Computed values

With PBE, we obtain for a neutral Si vacancy (next to 2 C) in Si2C (Imm2) (30-atom cell, Si-rich) a formation energy E_f of 0.31 eV.

Calculations on a neutral aluminum-on-copper antisite (site 2 of 2) in Cu3Al (P4/mmm, #123) (32-atom cell, Cu-rich) with PBEsol (remark: doubtful) yield a formation energy E_f of 0.92 eV.

Calculations on a neutral titanium self-interstitial in TiCoGe2Si2 (R3m, #160) (24-atom cell, from the pure elements) with RPBE (remark: doubtful: it includes the strain energy of another functional's geometry) yield a formation energy E_f of 0.57 eV.

With LDA, we obtain for a neutral aluminum-on-rhodium antisite in Rh3Al (P6_3/mmc, #194) (24-atom cell, Rh-rich) (remark: doubtful: it includes the strain energy of another functional's geometry) a formation energy E_f of 0.53 eV.